Simulation summary

MnP-type NiSi in Pnma, Ge substituting for Si, 1 in 16 | PBEsol | density of states within about 0.4 eV of the Fermi level 0.269 states/eV per atom
MgCo2S4 (magnesium cobalt sulfide) in Fd-3m, #227, I substitutional on S, 1 in 16 | PBEsol | substitution energy 1.26 eV
GeSi2N4 in Imma, #74 | PBEsol | volume 8.8 Å³ per atom
Ta3Nb2Si3C2 in Imm2 | PET-MAD-S 1.6 (machine-learned potential) | formation energy -0.26 eV per atom
Si2GeO6 in C222, #21 | vdW-DF-cx | volume 14.7 Å³ per atom
LaYO3 (lanthanum yttriate) in P3m1, #156, (11-20) surface plane, 5.7 Å film | PBE | ionization energy 3.84 eV
PdSi (palladium monosilicide) in P4/nmm, #129, (001) surface plane, 20.1 Å film | PBE | surface energy 0.96 J/m²
Sr4Al3GaGe4 in P-6m2 | r2SCAN (remark: doubtful: the cell and its end members may not have kept one structure) | energy of mixing from SrAlGe and SrGaGe in the P-6m2 structure 1.064 meV/atom
GeSi9 in R3m, #160, Ga substitutional on Ge, 1 in 4 | PBEsol (remark: doubtful) | net spin moment of the cell 0.455 μB | largest spin moment on one atom 0.031 μB
K3Ta2NbO9 in P-3m1, #164, neutral missing O atom (next to 2 Ta), 30-atom cell | PBE (remark: doubtful: the moment doesn't fit the electron count, so bands are partly filled on this k-mesh) | net spin moment of the cell 0.789 μB | largest spin moment on one atom 0.085 μB
Cd3Br4Cl2 in P-1, #2, 2D sheet, 1 layer | r2SCAN+D3(BJ) | electron effective mass 0.41 electron masses
Cd3Zn3S5Se in P3m1, #156, neutral missing Cd atom (site 1 of 3), 36-atom cell, from the pure elements | MACE-MPA-0 (machine-learned potential) | formation energy 3.00 eV
In2AlAs3 in Pm | PET-OMat-S (machine-learned potential) | volume 27.4 Å³ per atom
CaHgGeSb2 in P-6m2, #187, Na substitutional on Ca, 1 in 6 | r2SCAN | density of states within about 0.4 eV of the Fermi level 0.463 states/eV per atom
gamma-GaSe in R3m, sheet, 2 layers | PBEsol+D3(BJ) | cleavage energy 0.48 J/m²
Ge2Sb2Te5 (GST-225) in Cm, #8, (010) surface plane, 6.0 Å film | revPBE | ionization energy 4.10 eV
La4HfZr3O14 in R-3m | HSEsol | computed widest gap near the Fermi level 5.553 eV | computed gap between filled and empty levels 5.553 eV
InGaS2 in P-3m1, #164, 2D sheet, 3 layers | PBE+D3(BJ) | mean distance to the nearest neighbour 2.442 Å | height between the outermost atoms 20.82 Å | mean spacing of the layers 7.937 Å
HgPBr in Cm, sheet, 3 layers | LDA (remark: doubtful: the gap is so narrow that the bands may be crossed or inverted) | computed smallest direct gap 0.050 eV
PtPdGeSi in Pmn21, (100) surface, 7.2 Å film | LDA | surface energy 1.64 J/m²
WMo2Si6 in C222, #21 | SevenNet-0 (machine-learned potential) | volume 13.6 Å³ per atom
Al2AsSb in P3m1, neutral Al vacancy (next to 1 As and 3 Sb), 36-atom cell | PBEsol | mean outward shift of the defect site's first shell of neighbours -0.364 Å | largest shift of a host atom 0.419 Å
Y3NiPd2Al3 in P-6, #174 | r2SCAN | volume 19.3 Å³ per atom
Na6ZnS4 in P6_3mc, #186 | PET-OMat-S (machine-learned potential) | formation energy -1.06 eV per atom
LaSi2TaO8 (100) in I-4m2, #119, 10.3 Å film | PW91 (remark: doubtful: it includes the strain energy of another functional's geometry) | surface energy 0.45 J/m²
W12TaMo in P-1, #2 | SCAN | density of states within about 0.4 eV of the Fermi level 0.402 states/eV per atom
Hf3Ti5Si8 in Pm, #6 | TPSS (remark: doubtful: it includes the strain energy of another functional's geometry) | formation energy -0.84 eV per atom
Na14Mn2O9 in P-3, #147 | PBEsol | largest spin moment on one atom 4.080 μB
HfSTe, neutral Hf vacancy in a sheet, 36-atom cell, from the pure elements | PET-MAD-S 1.6 (machine-learned potential) | formation energy 5.41 eV
Hg3Zn3TeSe5 in P31m, #157 | PET-MAD-S 1.6 (machine-learned potential) | formation energy -0.50 eV per atom
RbKW2O6 in Fm-3m, #225 | r2SCAN (remark: doubtful: the cell and its end members may not have kept one structure) | energy of mixing from KWO3 and RbWO3 in the Pm-3m structure 2.442 meV/atom
MgTiB4 in P6/mmm, #191 | LDA | lattice constant a 3.010 Å | lattice constant c 6.697 Å | density 3.647 g/cm³ | mean distance to the nearest neighbour 1.963 Å | shortest distance between two atoms 1.738 Å